Computed values

With DFT (r2SCAN), we obtain for La$_4$Ni$_2$Sn$_5$ intermetallic in C2/m, no. 12 a first-neighbor distance r(Ni–Sn) of 2.62 Å and a first-neighbor distance r(La–Sn) of 3.23 Å.

Calculations on dipotassium acetylide (K$_2$C$_2$) in I4$_1$/acd, no. 142 with DFT (r2SCAN) yield an average Bader charge of K of 0.81 e and an average Bader charge of C of -0.81 e.

With r²SCAN+rVV10 shifted to the HSE06 gap, we obtain for lithium thorium tin selenide (Li$_2$ThSnSe$_4$) in P2/m, no. 10 a static refractive index n(0) of 2.87, an electronic part of the relative permittivity (ε$_{el}$) of 8.25, a 589 nm refractive index of 3.30, a long-wavelength birefringence of 0.280, a birefringence value (Δn) at λ = 589 nm of 0.483 and a photon energy at which the direct absorption coefficient reaches 1 μm⁻¹ of 2.30 eV.

Calculations on EuB6 in Pm-3m with DFT (r2SCAN) yield an E$_{form}$ of -0.55 eV atom⁻¹.

Calculations on yttrium ruthenium silicide (YRu$_2$Si$_2$) in I4/mmm, no. 139 with DFT (r2SCAN) yield an interband imaginary permittivity ε″ at 0.5 eV of 36, an interband imaginary permittivity ε″ at 0.75 eV of 30, an interband imaginary permittivity ε″ at 1 eV of 19, an interband imaginary permittivity ε″ at 1.25 eV of 15, an interband imaginary permittivity ε″ at 1.5 eV of 9.3 and an interband imaginary permittivity ε″ at 2 eV of 16.

Calculations on Rb2Sc2NpS6 in C2/m with r²SCAN+rVV10 yield an EFG tensor eigenvalue V$_{zz}$ for Rb of -6.70 ×10²¹ V/m², a (V$_{xx}$ − V$_{yy}$)/V$_{zz}$ at the Rb site of 0.01, a Rb NQCC (absolute value) of 21.6 MHz, a highest nuclear quadrupole resonance frequency of rubidium of 10.8 MHz, an EFG tensor eigenvalue V$_{zz}$ for Sc of 0.48 ×10²¹ V/m² and a (V$_{xx}$ − V$_{yy}$)/V$_{zz}$ at the Sc site of 0.21.

With DFT (r2SCAN), we obtain for argentic oxide (AgO) in P4$_2$/mmc, no. 131 a ħω_p (intraband, unscreened) of 3.34 eV, a lowest bare plasma energy over all polarisations of 2.92 eV, a lowest volume plasmon energy E$_p$ of 1.63 eV, a width of the transparency window above the plasmon of 0.38 eV, a solar energy absorption of an opaque layer of 53 % and a daylight transmittance of a 10 nm film of 69 %.

Calculations on Ni4PdAlP in P4/mmm with DFT (r2SCAN) yield an interband imaginary permittivity ε″ at 3 eV of 13 and an interband imaginary permittivity ε″ at 5 eV of 5.4.

With r²SCAN+rVV10, we obtain for Ba4GeP4 in P-43n an elastic shear modulus of 23.2 GPa, a tensile modulus of 59.4 GPa, a Poisson's ratio of 0.28, a D$_{calc}$ of 4.41 g/cm^3, a bulk modulus (K) of 44.8 GPa and a universal elastic anisotropy index of 0.42.

Calculations on BiMgCoO5 in P21/c with r²SCAN+U yield an electron effective mass at 4° from [101] of 0.68 m0, an electron effective mass m$_e$* along the b direction of 0.72 m0 and an electron effective mass along a direction 21° from [100] of 0.94 m0.

With hybrid DFT (HSE06), we obtain for manganese(IV) oxide (MnO$_2$) in R$\bar{3}$m, no. 166 a theoretical energy gap of 3.32 eV. In experiments on MnO2 (phase not stated), the band gap is 0.25 eV.

Calculations on CuTi$_3$Sn$_2$(PO$_4$)$_6$ in P1, no. 1 with r²SCAN+U yield a first-neighbor distance r(P–O) of 1.50 Å, a first-neighbor distance r(Ti–O) of 1.84 Å, a first-neighbor distance r(Cu–O) of 1.90 Å and a first-neighbor distance r(Sn–O) of 2.14 Å.